Simulation summary

According to DFT-PBEsol, substitutional titanium on the aluminum site in delafossite CuAlO2 [R-3m] (1 out of 16) has a calculated widest gap in the density of states around EF of 1.628 eV and a calculated HOMO-LUMO gap of 0.107 eV.
At the DFT-HSE06 level, Sn3CSi12 [Fmm2] shows a calculated energy gap of 0.7 eV.
At the MN12-L level, Sc2Pt3Al [R-3m] shows a N(E) within ~0.4 eV of EF of 0.528 states/eV per atom.
At the DFT-r2SCAN level, a neutral native lanthanum interstitial in lanthanum nickel germanide LaNiGe [P4/nmm] (24-atom supercell) shows a max. displacement of host atoms of 0.322 Å.
According to HSE06+D3(BJ), substitutional antimony on the titanium site (site 2 of 4) in HfTi4S4Se6 [P3m1] (x_Sb = 25%) has a N(E) within ~0.4 eV of EF of 0.194 states/eV per atom.
According to DFT-r2SCAN, a neutral V vacancy (site 1 of 2) in V2NbTa2C5 [R3m] (40-atom cell, from the pure elements) has an E_form of 4.7 eV.
According to DFT-r2SCAN, Ti3VO8 [Immm] has a formation energy from the elements of -3.2 eV per atom.
At the DFT-r2SCAN level, the (100) surface of RbHS [Cmcm] (7.3 Å film) shows an ionization energy of 4.4 eV.
At the DFT-r2SCAN level, a film with its surfaces parallel to the (010) planes of Y-Ni-Sn compound Y2Ni2Sn (thickness ≈ 11 Å, Au substituted for the outermost Ni) shows a N(E) within ~0.2 eV of EF of 0.737 states/eV per atom.
According to DFT-r2SCAN, substitutional lithium on the silver site in wurtz-stannite Ag2CdSnS4 (1 out of 8) has a unit-cell parameter a of 8.045 Å, a b-axis lattice constant of 7.190 Å, a unit cell dimension c of 6.746 Å, an average distance from the impurity site to the 4 nearest atoms of 2.462 Å and a per-atom volume change ΔV/V0 of -0.827 %.
According to DFT-r2SCAN, a (001)-oriented surface of titanium vanadium germanide TiVGe [I4/mmm] (d_slab = 6.9 Å) has an E_vac − EF of 3.5 eV.
At the DFT-HSE06 level, a neutral Te-on-Se antisite in Cd2ZnSeTe2 [I-4m2] (30-atom cell) shows a calculated widest gap in the density of states around EF of 1.575 eV and a calculated HOMO-LUMO gap of 1.575 eV.
According to optB88-vdW, the calcium thallium iodide CaTl2I4 [C2/m] has a direction-averaged hole mass mh (harmonic mean) of 0.503 mₑ.
At the optB88-vdW level, a neutral H interstitial in TaPtTe5 [Cmcm] (42-atom cell) shows a N(E) within ~0.4 eV of EF of 0.279 states/eV per atom.
According to r2SCAN+D3(BJ)-ATM, substitutional gold on the palladium site in palladium fluoride PdF4 [I4_1md] (1 out of 8) has a calculated widest gap in the density of states around EF of 0.803 eV and a calculated HOMO-LUMO gap of 0.803 eV.
At the DFT-HSE06 level, a neutral barium monovacancy (5-fold site) in Ba2OFAt [C2/m] (supercell size: 30 atoms, reference: pure elements) (remark: doubtful: it includes the strain energy of another functional's geometry) shows an E_form of 8.2 eV.
According to DFT-HSE06, the (11-20) surface of AgTlO2 [R-3m] (3.4 Å film) (remark: doubtful: this k-mesh is coarse for a metal) has an EA of 4.4 eV.
According to DFT-r2SCAN, substitutional zinc on the silicon site (site 2 of 3) in β′-Mg9Si5 (1 out of 10) has a unit-cell parameter a of 7.155 Å, a unit cell dimension c of 12.26 Å, an average distance from the impurity site to the 7 nearest atoms of 2.775 Å and a per-atom volume change ΔV/V0 of 0.152 %.
At the DFT-PBEsol level, a (010)-oriented surface of Mg2Cd2STe3 [Cm] (d_slab = 4.4 Å) shows an EA of 3.3 eV.
At the DFT-r2SCAN level, a (101)-oriented surface of lanthanum tantalum oxide LaTaO4 [I4_1/a] (d_slab = 14.6 Å) shows a surface energy per unit area of 1.1 J m-2.
At the DFT-r2SCAN level, substitutional yttrium on the scandium site (11-fold site) in scandium tungsten antimonide Sc6WSb2 [P31m] (1 out of 18) shows a substitution energy E_sub of -0.2 eV.
At the PBE0 level, zircon-type GdVO4 shows a calculated energy gap of 5.2 eV.
At the optPBE-vdW level, the (100) surface of La2RuZn4 [P4/nmm] (7.1 Å film) (remark: doubtful: it includes the strain energy of another functional's geometry) shows a surface energy per unit area of 1.0 J m-2.
At the DFT-r2SCAN level, the (11-20) surface of Mn4NiAuN2 [P-6m2] (4.2 Å film) (remark: doubtful) shows a surface energy per unit area of 1.5 J m-2.
According to DFT-r2SCAN, a neutral selenium-on-sulfur antisite defect (site 4 of 5) in Cd5ZnS5Se [Cm] (36-atom supercell) has an average displacement of first-nearest-neighbor atoms away from the defect site of 0.086 Å and a max. displacement of host atoms of 0.092 Å.
At the BLYP level, a (010)-oriented surface of Ti-Au-Al compound Ti3AuAl2 [Cmmm] (d_slab = 17.6 Å) shows an E_vac − EF of 3.7 eV.
At the PBEsol+D3 level, a (100)-oriented surface of Cs4Cl3Br [I4/mmm] (d_slab = 3.5 Å) shows an ionization energy of 5.3 eV.
According to DFT-PBEsol, a neutral scandium-on-cobalt antisite defect in cubic Laves phase ScCo2 (24-atom supercell, Sc-rich conditions) has an E_form of 0.8 eV.
According to DFT-r2SCAN, a (110)-oriented surface of Fe-Co-Pt-Ni compound Fe2CoPtNi2 [P4mm] (d_slab = 5.5 Å) (remark: doubtful) has a spin polarization near the Fermi level of -66.98 %.
According to HSE06+D3(BJ), a sheet of Nb3Te2 [I4/mmm] (2 layers) has a N(E) within ~0.2 eV of EF of 0.343 states/eV per atom.
At the DFT-HSE06 level, a neutral Br-on-Ca antisite in KCaBr3 [R-3] (30-atom cell) shows a calculated widest gap in the density of states around EF of 3.730 eV, a calculated HOMO-LUMO gap of 1.504 eV, a total spin magnetic moment of the cell of 3 μB and a largest on-site spin moment of 1.086 μB.
At the HISS level, substitutional cesium on the rubidium site in rubidium potassium sulfide RbKS [Pnma] (1 out of 8) shows a calculated widest gap in the density of states around EF of 3.756 eV and a calculated HOMO-LUMO gap of 3.756 eV.